Computed values

formula & space group & case & method & remark & formation energy [eV] \\
\hline
Y2Ni4AuAs3 & P-4m2 & neutral Ni vacancy (site 2 of 3), 30-atom cell, from the pure elements & r2SCAN & - & 0.52 \\
tetragonal Sc2IrAl & #123 & neutral V_Sc center, relative to the pure elements, supercell of 32 atoms & r2SCAN & - & 2.48 \\
tetragonal SrRhGe3 & #107 & neutral V_Sr center, relative to the pure elements, supercell of 25 atoms & PET-OMat-S (machine-learned potential) & - & 3.31 \\
trigonal Hf3ZrC2Sn2 & #156 & neutral V_C center (next to 6 Hf), relative to the pure elements, supercell of 32 atoms & MACE-MPA-0 (machine-learned potential) & - & 3.28 \\
cubic Ti6Ru7Al16 & #225 & neutral V_Al center (13-fold site), relative to the pure elements, supercell of 29 atoms & LAK & doubtful: it includes the strain energy of another functional's geometry & 3.00 \\
tetragonal In4PAsSb2 & #115 & neutral As_P center, relative to the pure elements, supercell of 32 atoms & PBEsol+D3(BJ) & doubtful: it includes the strain energy of another functional's geometry & -0.16 \\
cubic Co4InS8 & #216 & neutral In_S center (4-fold site), relative to the pure elements, supercell of 26 atoms & r2SCAN+rVV10 & doubtful: it includes the strain energy of another functional's geometry & 1.65 \\
rhombohedral Y8GeSe3S3 & #166 & neutral C_i center, relative to the pure elements, supercell of 30 atoms & HSE06 & doubtful: it includes the strain energy of another functional's geometry & -0.95 \\